Computed values

We ran phonons alone in r2SCAN, at 300 K on Sc4O5 [I4/m] (spin-orbit: if heavy) and found that its ρph(300 K) from r2SCAN with any SOC correction is 30.00 micro-ohm cm and its electronic mean free path ℓ at T = 300 K from r²SCAN, with any spin–orbit coupling correction included is 5.1 nm.